Simulation summary

| Formula | Space group | System | Functional | Site-averaged isomer shift δ$_{IS}$ (rel. to Ir metal) [mm/s] |
|---|---|---|---|---|
| YTi$_{4}$Ir$_{5}$ | P4/mmm, #123 | Mössbauer hyperfine parameters of 193Ir | DFT-r2SCAN | 1.26 |
| La2CoIr3Ge4 | P-4m2 | 193Ir Mössbauer spectrum | DFT-r2SCAN | 0.53 |
| Ca$_{2}$Ir$_{3}$Ga$_{5}$ | Ibam, #72 | Mössbauer hyperfine parameters of 193Ir | DFT-r2SCAN | -0.09 |
| Tb$_{2}$Ir$_{3}$Ge$_{5}$ | Ibam, #72 | Mössbauer hyperfine parameters of 193Ir | DFT-r2SCAN | -0.02 |